DFT results

| Crystal | Space group | Case | Method | Conduction band minimum below the vacuum level [eV] |
|---|---|---|---|---|
| ferroelectric TaLiO3(11-20) surface | R3c | 7.8 Å film | GGA-PBEsol | 3.9 |